DFT results

1. CaSb2O4 (space group C2/m): HSE06 hybrid DFT electronic permittivity 4.17, refractive index 2.04, birefringence 0.235, reflectance below the gap 0.117, electronic polarisability 14.0 Å³ per formula unit
2. lanthanum palladium oxide (La2Pd2O7) (space group No. 227): HSE06 hybrid DFT electronic permittivity 7.45, refractive index 2.73, birefringence 0.000, reflectance below the gap 0.215, electronic polarisability 23.6 Å³ per formula unit
3. La3WO6Cl3 (space group No. 176): HSE06 hybrid DFT electronic permittivity 4.25, refractive index 2.06, birefringence 0.086, reflectance below the gap 0.120, electronic polarisability 26.1 Å³ per formula unit
4. FeTa3(PO4)6 (space group No. 146): r2SCAN+U and HSE06 electronic permittivity 2.97, ionic permittivity 6.64, refractive index 1.72, birefringence 0.027, reflectance below the gap 0.071, electronic polarisability 45.4 Å³ per formula unit
5. GaSiTe (space group No. 166): HSE06 hybrid DFT electronic permittivity 8.97, refractive index 2.99, birefringence 0.378, reflectance below the gap 0.249, electronic polarisability 13.8 Å³ per formula unit
6. Zn2Sn2As3P (space group No. 5): r2SCAN and r2SCAN+rVV10 electronic permittivity 12.6, ionic permittivity 2.15, refractive index 3.55, birefringence 0.071, reflectance below the gap 0.315, electronic polarisability 36.9 Å³ per formula unit
7. nickel niobate (space group No. 12): HSE06 hybrid DFT electronic permittivity 5.40, refractive index 2.32, birefringence 0.329, reflectance below the gap 0.159, electronic polarisability 14.5 Å³ per formula unit
8. rubidium manganese bromide (space group No. 185): HSE06 hybrid DFT electronic permittivity 3.17, refractive index 1.78, birefringence 0.057, reflectance below the gap 0.079, electronic polarisability 15.4 Å³ per formula unit